Q: What does HSE06 hybrid DFT give for gallium on a lattice site neighboring a single vacancy in diamond-cubic germanium (Fd-3m) (most stable geometry for each charge state) (remark: the spin is unsure)?
A: The transition level above valence band (0/-1) is 0.14 eV, the pressure coefficient of the transition level's height above the valence band (0/-1) is -2 meV/GPa and the pressure coefficient of the transition level's depth below the conduction band (0/-1) is 53 meV/GPa.

Task: estimate the r2SCAN meta-GGA result for a nitrogen atom occupying an oxygen lattice site neighboring a nitrogen atom occupying an oxygen lattice site in monoclinic hafnium oxide (P21/c) (at O sites with 3 Hf neighbors (average 2.08 Å) and 3 Hf neighbors (average 2.08 Å), spin moment 1 μB in the +3 charge state and 2 μB in the +2 charge state, with the +2 charge state in a metastable structure) (remark: it has rearranged away from the named sites; this method missed its lab check).
Answer: transition level above valence band (+3/+2) 1.57 eV and transition level below conduction band (+3/+2) 3.02 eV

Q: What does r2SCAN meta-GGA give for O at an interstitial site in amorphous In-Ga-Zn oxide (In:Ga:Zn = 1:4:1 at. ratio) (where, in charge state 0, a peroxide bond joins an O lying 1.92 and 1.95 Å from two Ga atoms to an O lying 2.03 Å from Ga and 2.06 Å from Zn) (remark: a learned potential made the glass; not checked against measurements, and a related check on crystals missed; one site in one model; includes a lasting rearrangement of the glass)?
A: The transition level above valence band (0/-2) is 0.91 eV.

Task: estimate the dielectric-dependent range-separated hybrid r2SCAN result for Sn vacancy (V_Sn) in an unsupported 1T-SnSe2 monolayer (remark: the same atoms are lower as another defect; such values missed their lab check).
Answer: transition level above valence band (+2/0) 0.92 eV, transition level below conduction band (+2/0) 1.44 eV and transition level relative to the vacuum level (+2/0) -6.12 eV

Task: estimate the HSE06 hybrid DFT result for a tin atom occupying a sulfur lattice site in ordered GeSe0.75S0.25 (P-1) (ordered alloy).
Answer: transition level above valence band (+2/0) 0.35 eV and transition level below conduction band (+2/0) 1.12 eV

Task: estimate the G0W0@r2SCAN + r2SCAN relaxation energies result for a niobium atom occupying a zinc lattice site in ordered Mg0.125Zn0.875Se (F-43m) (ordered-alloy cell, site 4b, Se coordination number 4, mean interatomic distance to these Se atoms 2.47 Å) (remark: less sure for a partly filled d or f shell; a charge may not be stable; an unsure finite-size correction; the host's gap may be too narrow; not converged with the cell's size; not checked against measurements).
Answer: transition level above valence band (+3/+2) 0.47 eV

Q: What does r2SCAN+rVV10 + SOC give for C on Te's site beside a vacancy of Te across the layer in free-standing monolayer 2H-MoTe2 (remark: such values missed their lab check)?
A: The transition level above valence band (+1/0) is -0.25 eV, the transition level below conduction band (+1/0) is 1.29 eV, the transition level relative to the vacuum level (+1/0) is -5.20 eV, the transition level above valence band (0/-1) is 0.91 eV, the transition level below conduction band (0/-1) is 0.13 eV and the transition level relative to the vacuum level (0/-1) is -4.04 eV.

Q: What does DD-r2SCAN give for Al on Si's site next to N on O's site in alpha-quartz SiO2 (P3221) (in its lowest form at each charge) (remark: the pair may not be bound; not checked against measurements)?
A: The transition level above valence band (0/-1) is 4.93 eV, the pressure coefficient of the transition level's height above the valence band (0/-1) is -14 meV/GPa and the pressure coefficient of the transition level's depth below the conduction band (0/-1) is 143 meV/GPa.

Task: estimate the r2SCAN with HSE06 band edges + a hydrogenic model with r2SCAN's band mass result for a sodium interstitial in ordered In0.25Al0.75As (P-43m) (ordered alloy) (remark: a lower state may be missing).
Answer: transition level above valence band (+1/0) 2.10 eV and transition level below conduction band (+1/0) 0.05 eV

Task: estimate the DD-r2SCAN result for a beryllium atom occupying a gallium lattice site neighboring a chlorine atom occupying an oxygen lattice site in β-gallium oxide (most stable geometry for each charge state) (remark: the spin is unsure; not checked against measurements).
Answer: transition level above valence band (+2/+1) 0.78 eV, pressure coefficient of the transition level's height above the valence band (+2/+1) 5 meV/GPa and pressure coefficient of the transition level's depth below the conduction band (+2/+1) 40 meV/GPa

Task: estimate the HSE06 hybrid DFT result for a nitrogen atom occupying an oxygen lattice site in rhombohedral barium titanate (remark: an unsure finite-size correction; the host's gap is unsure; not checked against measurements).
Answer: transition level above valence band (+5/+4) 0.79 eV and transition level below conduction band (+5/+4) 3.36 eV

Task: estimate the r2SCAN meta-GGA result for S on C's site next to a vacancy of C in 4H-SiC (P63mc) (on the hexagonal site of C and the quasi-cubic site of C, net spin 0 μB at charge +2 and 1 μB at charge +1) (remark: this method missed its lab check).
Answer: transition level above valence band (+2/+1) 1.07 eV and transition level below conduction band (+2/+1) 1.54 eV

Q: What does r2SCAN with HSE06 band edges give for interstitial Pd in Si2CN4 (Aea2) (remark: a lower state may be missing; less sure for a partly filled d or f shell; a charge may not be stable; the host's gap may be too narrow)?
A: The transition level above valence band (0/-1) is 4.03 eV, the transition level below conduction band (0/-1) is 1.75 eV, the transition level above valence band (-1/-2) is 4.03 eV and the transition level below conduction band (-1/-2) is 1.74 eV.

Task: estimate the HSE06 hybrid DFT result for a carbon atom occupying an oxygen lattice site neighboring an oxygen vacancy in sapphire (alumina) (M_tot = 1 μ_B at q = +1, M_tot = 0 μ_B at q = 0, metastable state at q = +1).
Answer: transition level above valence band (+1/0) 3.98 eV and transition level below conduction band (+1/0) 4.14 eV

Task: estimate the HSE06 hybrid DFT result for a palladium interstitial in ordered Ga0.25Al0.75P (P-43m) (ordered alloy) (remark: a lower state may be missing; less sure for a partly filled d or f shell; a charge may not be stable; this method missed its lab check).
Answer: transition level above valence band (+1/0) 0.05 eV and transition level below conduction band (+1/0) 2.26 eV

Task: estimate the HISS result for a germanium atom occupying a gallium lattice site neighboring a manganese atom occupying a gallium lattice site in wurtzite gallium nitride (P63mc) (net spin moment: 4 μB for charge +1, 5 μB for charge 0) (remark: this method missed its lab check).
Answer: transition level above valence band (+1/0) 1.27 eV and transition level below conduction band (+1/0) 2.79 eV